According to r²SCAN hyperfine tensors in a cluster-correlation expansion, NV⁻ in 3C-SiC with back Sn at (0, 0, +1)% strain, 2.1% ¹³C and 2.2% ²⁹Si has a Ramsey time T2* of 0.702 µs and a Hahn-echo time T2 of 1.57 ms.
At the r²SCAN hyperfine tensors in a cluster-correlation expansion level, NV⁻ in diamond with cap Ge and back Ge at (+2, +2, −2)% strain, 0.57% ¹³C shows a Ramsey time T2* of 3.17 µs and a Hahn-echo time T2 of 1.70 ms.